the gas-phase ion-pair formation e⁻ + C2F3I → CF2CI⁺ + F⁻ + e⁻, parent molecule: trifluoroiodoethylene / ωB97M-V//ωB97X-D3(BJ) (remark: not checked against measurements) / thermochemical threshold energy at 0 K: 10.43 eV
gas-phase dissociative electron attachment e⁻ + BMe(OH2) → B(OH2)⁻ (as loosely held pieces) + CH3 / PBE0-D3(BJ)//ωB97X-D3(BJ) (remark: not checked against measurements) / thermochemical threshold energy at 0 K: -1.69 eV